Calculated properties

Crystal & Symmetry & Case & Functional & Total magnetic moment per atom [μ_B/atom] & measured \\
\hline
L21 SnRh$_{2}$Mn & - & - & optB86b-vdW & 1.18 & saturation moment per atom 0.775 μB (L2_1) \\
FeCuN & P4/nmm & - & GGA-PBEsol & 0.67 & - \\
CuPt$_{3}$Co$_{2}$ & P4/mmm, tetragonal & - & r2SCAN+rVV10 & 0.85 & - \\
CsCl-type CoSi & - & uniaxially strained by +1% along [001] & MS0 & 0.47 & - \\
V$_{3}$ScO$_{4}$Br$_{4}$ & Fmm2, orthorhombic & - & r2SCAN+D3(BJ)-ATM & 0.50 & - \\
Mn3Co4Ge2 & P-3m1 & - & LDA & 1.34 & - \\
CrGe & P2$_{1}$3, cubic & +1% (001) biaxial strain & r²SCAN & 0.99 & - \\
Pt$_{2}$MnMg & Cmmm, orthorhombic & - & r²SCAN & 1.14 & - \\